Computed values

| compound | case | theory | remark | quadrupole coupling C_Q of ¹⁷O [MHz] |
|---|---|---|---|---|
| amorphous InGaZnO4 | O atom (bonded to 2 In, 1 Ga and 1 Zn at 1.85 to 2.13 Å), defect-free, quenched sample 6 | r2SCAN with semicore states | such values missed their lab check; a learned potential made the glass | 1.40 |